DFT results

## CaYS2, film with its surfaces parallel to the (110) planes, around 11 Å thick, {100} surface in the parent cubic setting
PBEsol results
a: 5.517 Å
unit-cell parameter b: 5.527 Å
mean nearest-neighbour distance: 2.696 Å
vertical height h between the lowest and highest atoms: 8.459 Å

## Pt2AgGa2 in P4/mbm, (100) surface, 11.1 Å slab
HISS results
workfunction: 5.10 eV

## Ni6AuAg3In2 in P3m1
N12 results
volume: 15.7 Å^3/atom

## ZrSnS4 in Imma, (110) surface, 10.3 Å slab
r2SCAN results
mean nearest-neighbour distance: 2.454 Å
geometric slab thickness excluding atomic radii: 8.665 Å
minimum nearest-neighbour distance: 2.391 Å